Simulation summary

| formula | theory | remark | result |
|---|---|---|---|
| single Si atom on free-standing 1L h-BN with a four-atom vacancy of one N plus its three first neighbours | r2SCAN+rVV10 | not checked against measurements; roughly relaxed, and needn't be a minimum or a saddle | energy at the narrowest point of the widest pore, relative to the free atom -5.24 eV |
| one H atom on free-standing monolayer 1H-MoS2 with O in place of one S of the upper face | HSE06-D3(BJ) on r2SCAN+rVV10 geometries | r2SCAN+rVV10 missed the one such barrier measured; partly strain, at r2SCAN+rVV10's lattice constant | TS energy for crossing the sheet (free-atom reference) 0.16 eV; saddle-point energy for passage through the sheet, referenced to ½ H2 2.42 eV; energy relative to an adatom on the pristine sheet, at the transition state for passing through 0.93 eV |
| lone niobium atom on a free-standing one-layer 1H-WSe2 membrane with a top-side Se vacancy dimer | rev-vdW-DF2 on r2SCAN+rVV10 geometries | the same calculation in r2SCAN+rVV10 missed its lab check; the top is a crossing of two electronic states | ETS − E_free atom for penetration through the sheet -2.60 eV; transition-state energy for passing through the sheet, relative to an adatom on the pristine sheet -0.62 eV |
| one Br atom on suspended graphene containing a double vacancy with its 4 rim C atoms replaced by N | r2SCAN+rVV10 | r2SCAN+rVV10 missed the one such barrier measured | TS energy for crossing the sheet (free-atom reference) 2.74 eV; saddle-point energy for passage through the sheet, referenced to ½ Br2 3.90 eV; energy relative to an adatom on the pristine sheet, at the transition state for passing through 3.48 eV |